1. InGaZnO₄ (amorphous, quench rate = 3 K/ps), O atom (neighbours Ga at 1.87 Å (which has 4 O), Zn at 1.99 Å (4 O), In at 2.04 Å (5 O)), defect-free, quenched sample 2, 1 eV broadening, energy scale calibrated to ZnO's measured peak: r2SCAN with a full core hole (remark: not checked against measurements; a learned potential made the glass) O K-edge XANES peak height (absolute cross section, peak 1 of 2) 1.01 Mb, O K-edge XAS intensity at the top of peak 2 of 2 (as a cross section) 0.41 Mb